Calculated properties

Pt4Cd3Al [I4/mmm]; PBEsol; elastic constant C33: 242.8 GPa; elastic constant C44: 72.44 GPa; transverse speed of sound in a polycrystal: 2.057 km/s; elastic Debye temperature: 272.7 K
InAlPSb [#156]; r2SCAN; elastic constant C33: 131.1 GPa; elastic constant C44: 25.30 GPa; Poisson's ratio (Hill average): 0.274; Vickers hardness (empirical estimate): 4.877 GPa; longitudinal speed of sound in a polycrystal: 4.834 km/s; transverse speed of sound in a polycrystal: 2.696 km/s
YOs3B2 [P6/mmm]; PBEsol; elastic constant C33: 458.1 GPa; elastic constant C44: 159.4 GPa; Poisson's ratio (Hill average): 0.291; longitudinal speed of sound in a polycrystal: 5.630 km/s; transverse speed of sound in a polycrystal: 3.058 km/s; elastic Debye temperature: 430.5 K
strontium thioaluminate [#97]; vdW-DF2; elastic constant C33: 113.5 GPa; elastic constant C44: 22.33 GPa; Poisson's ratio (Hill average): 0.247; longitudinal speed of sound in a polycrystal: 5.079 km/s; transverse speed of sound in a polycrystal: 2.942 km/s; elastic Debye temperature: 332.1 K
CaMgPF [P4/nmm]; r²SCAN+rVV10; elastic constant C33: 93.62 GPa; elastic constant C44: 23.75 GPa; Poisson's ratio (Hill average): 0.277; longitudinal speed of sound in a polycrystal: 6.337 km/s; transverse speed of sound in a polycrystal: 3.520 km/s; elastic Debye temperature: 447.8 K
MgSn$_{2}$As$_{2}$ (magnesium tin arsenide) [#166]; r2SCAN; elastic constant C33: 71.31 GPa; elastic constant C44: 31.76 GPa; Poisson's ratio (Hill average): 0.252; longitudinal speed of sound in a polycrystal: 4.012 km/s; transverse speed of sound in a polycrystal: 2.310 km/s; elastic Debye temperature: 264.2 K
ordered Cd$_{0.25}$Zn$_{0.75}$Se [#121]; PBEsol; elastic constant C33: 81.14 GPa; elastic constant C44: 34.03 GPa; Poisson's ratio (Hill average): 0.326; longitudinal speed of sound in a polycrystal: 4.162 km/s; transverse speed of sound in a polycrystal: 2.117 km/s; elastic Debye temperature: 245.7 K
CsAcS$_{2}$ (cesium actinium sulfide) [#194]; r2SCAN; elastic constant C33: 57.56 GPa; elastic constant C44: 16.98 GPa; Poisson's ratio (Hill average): 0.273; longitudinal speed of sound in a polycrystal: 3.510 km/s; transverse speed of sound in a polycrystal: 1.962 km/s; elastic Debye temperature: 198.4 K